Simulation summary

At the r²SCAN level, an In atom (bonded to 5 O; to 6 O without the defect; 3.03 Å from the defect) at an O vacancy holding two H (charge 0; as two H on metals; the missing O was bonded to 4 In; nearest metals In at 1.7 Å, In at 2.4 Å, In at 2.4 Å, In at 2.8 Å and Zn at 3.7 Å) in In-Zn-O in the amorphous phase (In:Zn at. ratio 2:1) (remark: not checked against measurements; a learned potential made the glass; includes a lasting rearrangement of the glass; with the core hole its sign may differ) shows an initial-state In 1s binding energy relative to the average for indium in the defect-free film of 0.17 eV and an initial-state chemical shift of the In 1s XPS binding energy from the same atom's defect-free value of 0.38 eV.

According to rev-vdW-DF2, the reaction Rh(EtCp)(chd)* → Rh(EtCp)* + chd* on Rh(211) precovered with 7.9 O per nm² (1.78 nm² cell, chd: 1,3-cyclohexadiene) (remark: the layer rearranges into a higher form than its reference, and a lower one may exist) has a transition-state Rh–C bond length for the bond being broken of 2.37 Å, an abs(ν_imag) at the TS, rigid slab of 71 1/cm, a q_ads(TS), net Bader charge of 0.53 e and a ZPE difference between transition state and initial state of 0.01 eV.

At the r²SCAN level, an O atom (bonded to 1 In, 1 Ga and 1 Zn; 3.05 Å from the defect) at an O vacancy holding one H (charge +1; as H on metal; the missing O was bonded to 2 In and 1 Ga; nearest metals Ga at 1.9 Å, In at 2.3 Å, In at 2.3 Å, Zn at 3.0 Å and In at 3.7 Å) in In-Ga-Zn oxide (amorphous, 1:2:1 metal atomic ratio) (remark: such values missed their lab check; a learned potential made the glass) shows a ¹⁷O quadrupole coupling C_Q (eQV_zz/h) of 5.48 MHz and an EFG asymmetry parameter η of 0.17.

According to r2SCAN+rVV10, the etch step (*Si)2(*SiH)Si• + CH3F(g) → (*Si)2(*SiH)SiF + CH3(g) (the dangling bond taking F from CH3F) on Si(100)-(2×1), with one H on each dimer atom (1.18 nm² cell) has a ΔE_ZPE, adsorbed reactant to TS of -0.08 eV, a ΔZPE (separated reactants → TS) of -0.05 eV, a vibrational zero-point correction to ΔE_ads of the unreacted molecule of 0.02 eV and a ΔZPE of reaction (isolated reactants to isolated products) of -0.18 eV.

According to rev-vdW-DF2//r2SCAN+rVV10, an amorphous HfO2 surface with an initial OH density of 6.7 nm⁻², after uptake of 1.7 HCl nm⁻² (1.20 nm² cell) (remark: a rebuilt layer, which a real surface needn't reach; one patch of a glass that a learned potential made) has a ΔV_vac relative to the unmodified surface, referenced to the bulk-like potential in the slab interior of 0.76 eV.

According to r2SCAN+rVV10, the band of the antisymmetric Hf-Cl stretch of Cl bonded to Hf (2 modes per cell) at the reacting site after the step O-H* + HfCl4 → O-HfCl3* + HCl on hydroxylated α-quartz SiO2(0001) with 9.7 geminal Si–OH per nm² (1.4 nm² cell) (remark: the product may have lower forms; less sure, as it couples to atoms that were held) has a contribution of the assigned motion to the band of 59 %.

At the RPBE//r2SCAN+rVV10 level, the reaction Zr(acnac)* + F* + Hacnac(g) → Zr(acnac)2* + HF(g) (acnac = 4-iminopent-2-en-2-olate) at a top Zr atom (originally bonded to 6 F) on β-ZrF4(100) surface (1.54 nm² cell) (remark: not checked against measurements; a state may be metastable; crowded by its periodic images) shows an energy of reaction for ligand uptake of 1.74 eV.

According to LAK ΔSCF on r2SCAN geometries, an N atom (bonded to 1 Si at 1.72 Å and 5 Ti at 2.16 to 2.66 Å; 3.0 Å from the defect's centre; 0.5 Å outside the electrode's outer plane) at an N vacancy (in the electrode's outer plane) in a stack of amorphous SiO2 between TiN(001) electrodes with 1.7 more O per nm² (remark: atoms' shifts narrowly missed their lab check; one small model of the interface) has a N 1s BE shift vs. the same atom without the defect of 0.22 eV.